Calculated properties

[r2SCAN+D3(BJ)] rock salt titanium(IV) carbide, Ag dopant on a Ti site, 1 in 16: density of states within about 0.4 eV of the Fermi level = 0.181 states/eV per atom
[vdW-DF-cx] Ga2GeSe in I-42d, (110) surface, 10.1 Å film: ionization energy = 4.8 eV
[r2SCAN+D3(BJ)] TiVPtSe6 in Cm, no. 8, freestanding sheet, 2 layers: work function = 5.4 eV
[hybrid DFT (HSE06)] Cu2MnSbS4 in I-42m: largest spin moment on one atom = 4.316 μB
[DFT (LDA)] Mn2Cl2BrI in Cm, no. 8, neutral Cl vacancy (site 1 of 2), 24-atom cell (remark: doubtful: the moment doesn't fit the electron count, so bands are partly filled on this k-mesh): net spin moment of the cell = 0.828 μB, largest spin moment on one atom = 4.248 μB
[DFT (PBEsol)] Ti2CO in I41/amd, (110) surface, 7.5 Å film: surface energy = 2.9 J/m²
[DFT (PBEsol)] MgScPd6 in P4/mmm, no. 123, neutral Mg-on-Pd antisite (next to 8 Pd and 4 Sc), 32-atom cell: density of states within about 0.4 eV of the Fermi level = 0.722 states/eV per atom
[MACE-MPA-0 (machine-learned potential)] YAgSnPbS4 in P2/m, no. 10: bulk modulus = 59 GPa
[rev-vdW-DF2] FeIn2O4 in I41/amd, Sb substituting for Fe, 1 in 4: density of states within about 0.4 eV of the Fermi level = 0.397 states/eV per atom, spin polarisation near the Fermi level = -85.35 %, net spin moment of the cell = 11.64 μB, largest spin moment on one atom = 3.505 μB
[rev-vdW-DF2] Ba2TaS2Se2(100) surface in I4/mmm, no. 139, 11.9 Å film (remark: doubtful: it includes the strain energy of another functional's geometry): surface energy = 0.7 J/m²
[DFT (PBEsol)] SrPbTa2O7 in C2, no. 5: volume = 18 Å³ per atom
[DFT (PBEsol)] Co2HfSi2 in I4/mmm, no. 139, Na dopant on a Hf site, 1 in 5: density of states within about 0.4 eV of the Fermi level = 0.514 states/eV per atom